Computed values

* AgSn4Se5 in I4/m, (110) surface, 6.5 Å film: DFT-PBEsol work function 4.3 eV
* In$_{2}$MgSr$_{3}$, (110)-oriented film, about 9 Å thick, with Al for the outermost In: DFT (r2SCAN) work function 3.1 eV
* (101) tetragonal Ga$_{3}$Zr$_{5}$ surface in I4/mcm, 11.9 Å film: N12 work function 3.4 eV
* Pd$_{2}$RuHf$_{3}$, (110)-oriented film, about 9 Å thick: DFT (r2SCAN) work function 4.0 eV
* (110) tetragonal AlAg$_{4}$Au$_{5}$ surface in P4/mmm, 6.2 Å film: DFT-PBEsol work function 4.7 eV
* (110) tetragonal AgAuZr$_{2}$ surface in P4mm, 4.9 Å film: DFT (r2SCAN) work function 4.1 eV
* Ta3Au in P4/mmm, (110) surface, 7.1 Å film: r2SCAN+rVV10 work function 4.7 eV
* Bi2AsS in R-3m, (11-20) surface, 4.0 Å film: hybrid DFT (HSE06) work function 4.1 eV
* (11-20) trigonal Pb$_{3}$SSe$_{2}$ surface in P-3m1, 6.4 Å film: optB86b-vdW work function 4.5 eV
* CuTiGe in Pnma, (010) surface, 3.8 Å film: DFT (r2SCAN) work function 4.3 eV
* (100) tetragonal NiIr$_{3}$ surface in I4/mmm, 3.7 Å film: DFT (r2SCAN) work function 5.5 eV
* (101) tetragonal Ag$_{2}$AuS$_{2}$ surface in I4/mmm, 3.6 Å film: vdW-DF-C09 work function 5.8 eV
* (010) orthorhombic MoCrAs$_{2}$ surface in Pmc2$_{1}$, 6.2 Å film: DFT-PBEsol work function 3.5 eV
* (101) tetragonal Nb$_{2}$HfN surface in P4/nmm, 9.3 Å film: r2SCAN+SOC work function 3.9 eV
* AuPtCa$_{4}$, (101)-oriented film, about 12 Å thick ({111} on the underlying cubic axes), with Y for the outermost Ca: HSEsol+SOC work function 2.8 eV
* (110) tetragonal InAu$_{3}$Sb$_{2}$ surface in I4/mmm, 5.6 Å film: hybrid DFT (HSE06) work function 4.5 eV
* (010) triclinic NbZr$_{3}$Hf surface in P-1, 7.0 Å film: DFT (r2SCAN) work function 3.8 eV
* (10-11) rhombohedral Sn$_{4}$Pd$_{3}$ surface in R-3m, 7.3 Å film: DFT (r2SCAN) work function 4.4 eV
* Al$_{3}$Ag$_{5}$, (100)-oriented film, about 9 Å thick ({103} on the underlying tetragonal axes), with Pd for the outermost Ag: hybrid DFT (HSE06) work function 4.5 eV
* (110) tetragonal AlAu surface in P4/nmm, 10.0 Å film: DFT (r2SCAN) work function 4.5 eV
* Mo$_{4}$W$_{3}$Nb$_{4}$, (110)-oriented film, about 9 Å thick (on the ordered crystal's own axes), with Cr for the outermost W: DFT (r2SCAN) work function 4.2 eV
* UPt in Cmcm, (001) surface, 4.0 Å film: BEEF-vdW work function 3.9 eV
* (010) orthorhombic Al$_{3}$CuSc$_{2}$YGe$_{2}$ surface in Amm2, 5.9 Å film: DFT (r2SCAN) work function 3.5 eV
* (110) tetragonal BiSnInMg surface in P4mm, 9.7 Å film: r2SCAN+SOC (remark: doubtful: the cells may differ in a second way, such as a distortion that only some of them made, so their differences needn't come from the stated change) work function 4.1 eV